Calculated properties

At the optB88-vdW//rev-vdW-DF2 level, the reaction 3 [Al(N(CH3)2)3]2(g) + 4 Ti(CH3)Cl3(g) → TiAl2(s) + 4 Al(N(CH3)2)2(CH3)(g) + 3 TiCl4(g) + 10 CH3NCH2(g) + 5 H2(g) (remark: this method missed its lab check, putting depositions too far uphill) shows a ΔE_elec of reaction of 19.47 eV, a Gibbs free energy change at 200 °C for gaseous reactants and products each at 1 bar of 5.95 eV, a Gibbs free energy change at 300 °C for gaseous reactants and products each at 1 bar of 3.53 eV and a Gibbs free energy change at 400 °C for gaseous reactants and products each at 1 bar of 1.11 eV.
According to LAK on r2SCAN geometries, a Zn atom (bonded to 4 O; to 5 O without the defect; 2.79 Å from the defect) at an O vacancy (charge 0; the missing O was bonded to 1 In, 1 Ga and 1 Zn; nearest metals In at 1.7 Å, Zn at 2.0 Å, Ga at 2.1 Å, Zn at 2.8 Å and Ga at 3.1 Å) in melt-quenched amorphous InGaZnO4 (quench rate 3 K/ps) (remark: such values missed their lab check; a learned potential made the glass; it may ionize in a larger cell) has a C_Q (e²qQ/h) of ⁶⁷Zn of 20.5 MHz.